Computed values

Task: estimate the r2SCAN + spin-orbit coupling result for holes in the valence band of cubic BaS (barium sulphide) (space group Pm3̄m).
Answer: peak thermoelectric power factor per relaxation time at room temperature 22 ×10¹⁰ W/(m K² s), peak thermoelectric power factor per relaxation time at 600 K 67 ×10¹⁰ W/(m K² s) and peak thermoelectric power factor per relaxation time at 900 K 110 ×10¹⁰ W/(m K² s)

Q: What does r2SCAN and r2SCAN+rVV10 give for trigonal HgCdS₂ (space group P3m1)?
A: The total (electronic + ionic) dielectric constant is 13.6.

Task: estimate the r2SCAN+U result for tetragonal CrSnMoO₆ (space group P4₂nm).
Answer: rms vibrational amplitude of chromium along a single axis at T = 298 K 0.053 Å, rms vibrational amplitude of tin along a single axis at T = 298 K 0.054 Å, rms vibrational amplitude of molybdenum along a single axis at T = 298 K 0.051 Å and rms vibrational amplitude of oxygen along a single axis at T = 298 K 0.069 Å

Q: What does PBEsol + spin-orbit coupling give for hexagonal TiIrGa (space group P6̄2m)?
A: The TCR at room temperature is 0.37 % per K, the electrical resistivity at 77 K is 14 μΩ-cm, the ρ_wire (8 nm, 300 K, best of three axes) is 140 μΩ-cm, the electronic mean free path λ at room temperature weighted by contribution to the current is 5.6 nm, the τ_Drude (300 K) is 20 fs and the electronic thermal conductivity κe at room temperature estimated using the Wiedemann-Franz law is 7.3 W m-1 K-1.

Task: estimate the r2SCAN+rVV10 result for monoclinic VSb₂Se₄ (space group C2/m) (absolute temperature 300 K).
Answer: lattice contribution to the thermal conductivity parallel to a 1.6 W m-1 K-1, b-axis lattice thermal conductivity 4.0 W m-1 K-1 and κph ∥ c 0.68 W m-1 K-1

Task: estimate the r2SCAN+rVV10 result for spinel Ho₂MgSe₄ (absolute temperature 300 K).
Answer: ω at 50% κph accumulation 29 cm⁻¹ and ω at 90% κph accumulation 74 cm⁻¹

Task: estimate the r2SCAN+rVV10 result for Bi3AsTe3S3 (space group R3m).
Answer: dν/dP of the highest-wavenumber mode 4.0 cm-1/GPa, mode Grüneisen parameter γ of the highest optical phonon 0.49, minimum phonon Gruneisen parameter with a low-frequency cutoff of 50 cm-1 -0.17 and K 30 GPa

Task: estimate the r²SCAN result for tetragonal Zn₄BeS₅ (space group I4̄m2).
Answer: specific heat cv at 298 K 0.505 kJ/(kg K)

Q: What does HSE06 + spin-orbit coupling give for holes in the valence band of tetragonal AgCuAl₂S₄ (space group I4̄2m)?
A: The thermopower at room temperature for a doping level of 1e+18 cm⁻³ is 585 μV/K, the thermopower at room temperature for a doping level of 1e+19 cm⁻³ is 388 μV/K, the thermopower at room temperature for a doping level of 1e+20 cm⁻³ is 203 μV/K and the thermopower at room temperature for a doping level of 1e+21 cm⁻³ is 78 μV/K.

Task: estimate the r2SCAN + spin-orbit coupling result for holes in the valence band of triclinic ZnGaAlTeSe₃ (space group P1).
Answer: thermopower at 900 K for a doping level of 1e+18 cm⁻³ 687 μV/K, thermopower at 900 K for a doping level of 1e+19 cm⁻³ 490 μV/K, thermopower at 900 K for a doping level of 1e+20 cm⁻³ 300 μV/K and thermopower at 900 K for a doping level of 1e+21 cm⁻³ 138 μV/K

Q: What does r2SCAN+rVV10 give for monoclinic PtSnS₄ (space group C2/m) (absolute temperature 600 K)?
A: The median heat-carrier MFP is 58 nm, the median speed of heat-carrying phonons is 3.1 km s⁻¹ and the median relaxation time of heat-carrying phonons is 15 ps.

Q: What does r2SCAN+U and HSE06 give for Ca2MnO4 (space group I41/acd)?
A: The vibrational frequency with the highest IR intensity is 616 cm⁻¹, the absolute infrared intensity of the most intense band is 2797 km/mol, the total infrared absorption intensity is 8980 km/mol and the ωLO,max is 829 cm⁻¹.

Q: What does r2SCAN+rVV10 give for La2Te4SeS (space group Amm2)?
A: The mean phonon frequency ⟨ω⟩ for La atoms is 104 cm⁻¹, the mean phonon frequency ⟨ω⟩ for Te atoms is 98 cm⁻¹, the mean phonon frequency ⟨ω⟩ for Se atoms is 137 cm⁻¹ and the mean phonon frequency ⟨ω⟩ for S atoms is 188 cm⁻¹.

Q: What does r2SCAN and r2SCAN+rVV10 give for monoclinic Zn(NO₃)₂·2H₂O (space group P2₁/c)?
A: The ωLO,max is 3639 cm⁻¹.

Q: What does r2SCAN+rVV10 give for orthorhombic ZnSnSbAs (space group I2₁2₁2₁)?
A: The rms vibrational amplitude of zinc along a single axis at T = 0 K is 0.049 Å, the rms vibrational amplitude of tin along a single axis at T = 0 K is 0.040 Å, the rms vibrational amplitude of antimony along a single axis at T = 0 K is 0.039 Å and the rms vibrational amplitude of arsenic along a single axis at T = 0 K is 0.043 Å.

Q: What does r2SCAN + spin-orbit coupling give for conduction electrons in rhombohedral Bi₂MgTe₄ (space group R3̄m) (remark: The undoped crystal's own electrons and holes change the coefficient by 10 μV/K or more up to 10¹⁸ per cm³ at 300 K, up to 10¹⁹ at 600 K and up to 10¹⁹ at 900 K, and the second set's often at heavier doping and lower temperature too. Those values hang on the gap, and on giving electrons and holes the same relaxation time. r2SCAN usually makes a gap too narrow. HSE06 gives these bands a gap of 0.16 eV)?
A: The thermopower at room temperature for a doping level of 1e+18 cm⁻³ is -204 μV/K, the thermopower at room temperature for a doping level of 1e+19 cm⁻³ is -96 μV/K and the thermopower at room temperature for a doping level of 1e+20 cm⁻³ is -41 μV/K.